## C [Fd-3m], Al on C's site next to N on C's site, charge -1, spin 1/2, about Cs symmetry, nucleus: C with 4 C at 1.53 to 1.54 Å, 3.73 Å from the atom with the most spin, mean of 2 alike
DD-PBE0 on HSE06 geometries results
isotropic ¹³C hyperfine coupling a: 14.3 MHz
axial ¹³C hyperfine coupling b (A∥ = a + 2b): 1.14 MHz
net spin on the atom (in its Voronoi cell): 0.010 electrons

## β-Si3N4(0001) with 6.0 NH2 and 6.0 NH per nm², reaction N-H* + In(acac)3 → N-In(acac)2* + Hacac (first ligand exchange), 1.50 nm² cell
RPBE//r²SCAN+rVV10 results
remark: not checked against measurements
adsorption energy before reaction (negative if bound): 1.06 eV
reaction energy (from the separated reactants to the separated products): 1.44 eV
reaction energy (from the separated reactants to the separated products, at the best site found): 1.11 eV
reaction energy (from the separated reactants to the adsorbed products, before desorption): 2.23 eV
desorption energy of the gaseous product: -0.79 eV

## clean TiN(100), surface Ti atom (bonded to 5 N, and to Cl of the adsorbate; 0.1 Å below the adsorbate-free surface's top heavy atom; one of 3 alike) beside the adsorbed product of the step ZrCl4 → ZrCl3* + Cl*, surface concentration Γ = 0.86 nm⁻²
r²SCAN on r²SCAN+rVV10 geometries results
remark: the product may have lower forms
Bader charge of Ti (ground state): 1.80 e
Bader charge of Ti (with the core hole, counting its charge): 1.42 e
range of the initial-state Ti 2p3/2 shifts over the like atoms (highest less lowest): 0.18 eV

## sinoite (Si2N2O), antimony substituting for silicon (Sb_Si), net spin moment: 0 μB for charge +1, 1 μB for charge 0
HISS + one-dimensional multiphonon theory with HSE06 coupling results
remark: such values missed their lab check badly, and real capture can be far faster
direct multiphonon capture cross-section at 300 K (hole capture at charge 0): 2.5e-21 cm²

## ordered Hf0.5Zr0.5O2 [Pc, no. 7], complex of strontium substituting for hafnium and yttrium substituting for hafnium (Sr_Hf–Y_Hf), polar orthorhombic phase, Hf and Zr in alternate (001) planes, charge 0, spin 1/2, about C1 symmetry, nucleus: O with 2 Zr at 2.07 to 2.08 Å, 1 Y at 2.25 Å and 1 Sr at 2.86 Å, 2.63 Å from the atom with the most spin
HSE results
remark: a lower, rearranged state exists
net p spin on the atom (in its PAW sphere): 0.045 electrons

## near-interface Si vacancy, SiO2 on relaxed (001) Si0.5Ge0.5, 4.9 Å from interface 2 toward the Si0.5Ge0.5 interior, site neighbours 2 Ge + 2 Si, Fermi level at the valence-band edge of Si0.5Ge0.5, relative to elemental Si
HISS results
remark: one site in one model; not converged with the cell's size; not checked against measurements
formation energy (charge +1): 3.47 eV

## aqueous oxidation of the Si-H bond of SiH-H on an edge of a ten-atom cage cut from silicon and capped with H, as on a (100) face (a cluster model of silicon) by ClO⁻, reactants plus 3 explicit H2O, etchant conc. 1 M, multistep oxidative route
LC-ωPBE-D3(BJ)/SMD//B3LYP-D4 results
remark: this method missed its lab check; the change with temperature is unreliable; only the oxidant's O transfer was searched, and its Cl transfer may be much faster
log10 of the Eyring rate per bond in s⁻¹ (80 °C, 1 mol/L of etchant): -7.0

## amorphous In-Ga-O with In:Ga = 1:1, Ga atom (bonded to 4 O at 1.86 to 1.89 Å) (the higher in coupling of 2 such), undefected host, quenched structure no. 5
HSE06 on r²SCAN geometries results
remark: such values missed their lab check; a learned potential made the glass
quadrupole coupling C_Q of ⁷¹Ga: -11.5 MHz

## 4H-SiC, complex of phosphorus substituting for carbon and interstitial carbon (P_C–C_i), at the h site of C, total magnetic moment 0 μ_B for q = +3 and 1 μ_B for q = +2, metastable configuration for q = +2
DD-r²SCAN results
remark: it has rearranged away from the named sites; the pair isn't bound at some charges
mass-weighted displacement ΔQ between the charge states (+3/+2): 1.50 amu^½ Å
largest displacement of an atom between the charge states (+3/+2): 0.20 Å

## bixbyite In2O3, lithium substituting for indium (Li_In), C2-symmetric In site, q = +1, 1 unpaired electron(s), no free-carrier scattering
HSE06 (partly with r²SCAN force constants) + T-matrix and Boltzmann transport results
remark: the same calculation in r2SCAN missed its lab check on dopants that give free carriers; the defect's scattering is probably a little low; leaves out scattering by the defect's spin or reorientation; rough, as it's largely extrapolated to long waves; rough, as an atom is too loosely held to be harmonic
lattice thermal conductivity at 300 K (1e21 defects/cm³): 5.42 W/(m K)

## monoclinic ZrO2 [P2_1/c, no. 14], complex of niobium substituting for zirconium and silicon substituting for zirconium (Nb_Zr–Si_Zr), charge -1, spin 1, about C1 symmetry, nucleus: O with 3 Zr at 2.15 to 2.22 Å and 1 Nb at 2.30 Å, 2.3 Å from the atom with the most spin
HSE results
principal ¹⁷O hyperfine value (smallest in size): 0.84 MHz
principal ¹⁷O hyperfine value (middle in size): 1.02 MHz
principal ¹⁷O hyperfine value (largest in size): 3.95 MHz
core-polarization part of the isotropic ¹⁷O hyperfine coupling: 0.41 MHz

## WN [Pm-3m], La on W's site, rich limits set by the pure elements or spontaneous vacancies, ignoring other compounds
optB86b-vdW on r²SCAN geometries results
remark: not checked against measurements
solution energy (W-rich, La from bulk La): 3.89 eV
solution energy (N-rich, La from bulk La): 2.81 eV